MnFeAs (110) surface [F-43m], t_film = 7.7 Å by DFT-PBEsol (remark: doubtful) -> vacuum work function 4.6 eV
HfAuAl (11-20) surface [P-6m2], t_film = 4.4 Å by DFT-HSE06 -> vacuum work function 4.5 eV
PtTa2S4Se2, phosphorus substitutional on selenium (PSe) in a sheet, sublattice concentration 1/10 by GAM (remark: doubtful) -> vacuum work function 5.1 eV
Ta5Nb2Co6 (10-11) surface [R-3m], t_film = 4.2 Å by HSE03 -> vacuum work function 4.1 eV
NbCu2 (10-10) surface [P6/mmm], t_film = 11.0 Å by DFT-HSE06 -> vacuum work function 5.1 eV
SrNiSi2 (11-20) surface [R3m], t_film = 7.8 Å by DFT-HSE06 -> vacuum work function 3.4 eV
LiTaO2 (11-20) surface [P6_3/mmc], t_film = 4.3 Å by DFT-PBEsol -> vacuum work function 3.2 eV
YScSe2 (11-20) surface [P-3m1], t_film = 9.5 Å by DFT (LDA) -> vacuum work function 3.2 eV
SrBiAs (001) surface [Cmcm], t_film = 6.5 Å by DFT-HSE06 -> vacuum work function 3.8 eV
BaPdGe2 (11-20) surface [R-3m], t_film = 4.3 Å by DFT-HSE06 -> vacuum work function 2.9 eV
BaPtZn3 (100) surface [I4mm], t_film = 4.4 Å by DFT-HSE06 (remark: doubtful: the cells may differ in a second way, such as a distortion that only some of them made, so their differences needn't come from the stated change) -> vacuum work function 2.6 eV
Au5Cu (10-10) surface [P-62m], t_film = 4.2 Å by WC (remark: doubtful) -> vacuum work function 5.4 eV
Hf2CuGe [P21/m], (010) surface, 3.7 Å film by DFT-r2SCAN -> vacuum work function 3.6 eV
SrCa3Zn2 (110) surface [P4mm], t_film = 5.3 Å by BLYP -> vacuum work function 1.2 eV
TaW6 [R-3], (10-10) surface, 3.4 Å film by DFT-HSE06 -> vacuum work function 4.7 eV
PtGaSi (101) surface [P4/nmm], t_film = 10.1 Å by DFT-HSE06 -> vacuum work function 4.8 eV
YTi2S4I [P4/mmm], (101) surface, 12.4 Å film by DFT-r2SCAN -> vacuum work function 4.8 eV
BaYIn2 [P4/mmm], (110) surface, 13.8 Å film by GAM -> vacuum work function 3.0 eV
ScRu2CoGa4 (11-20) surface [R-3m], t_film = 8.5 Å by r2SCAN+rVV10 -> vacuum work function 4.6 eV
Sc2Ti2CBi2, (001) slab, thickness t ≈ 15 Å (ordered-cell indices) by DFT-r2SCAN -> vacuum work function 3.1 eV
Y2FeC2 (001) surface [C2/m], t_film = 11.3 Å by DFT-PBEsol -> vacuum work function 2.5 eV
Mg3Ga (11-20) surface [P-6m2], t_film = 7.9 Å by HISS -> vacuum work function 3.6 eV
Mg2Ir2Al (100) surface [Immm], t_film = 3.9 Å by optPBE-vdW -> vacuum work function 4.5 eV
Ta3Mo8 (110) surface [C2/m], t_film = 8.3 Å by r2SCAN+rVV10 -> vacuum work function 4.1 eV
AuCu5 [Cmmm], (100) surface, 3.7 Å film by rMS-RPBEl (remark: doubtful) -> vacuum work function 4.6 eV
Ti3NbC2N2 (11-20) surface [R3m], t_film = 6.1 Å by r2SCAN+rVV10 -> vacuum work function 3.6 eV
YTi2Rh2 (100) surface [I4/mmm], t_film = 4.2 Å by r2SCAN+SOC -> vacuum work function 3.9 eV
Mg2IrAl3 (10-10) surface [P6_3/mmc], t_film = 9.1 Å by MS-PBEl -> vacuum work function 3.8 eV
Ir2PdGa3 [P4/mmm], (110) surface, 4.1 Å film by DFT-HSE06 -> vacuum work function 4.9 eV
HfCuGe2 [P4/nmm], (101) surface, 3.5 Å film by r2SCAN+SOC -> vacuum work function 4.4 eV
La2PtPd, (11-20) slab, film thickness ~8 Å, {110}-oriented with respect to the parent cubic axes, Y in place of the outermost La by DFT-HSE06 -> vacuum work function 3.5 eV
BaAgGa3 [I4mm], (100) surface, 4.5 Å film by DFT-PBEsol -> vacuum work function 3.6 eV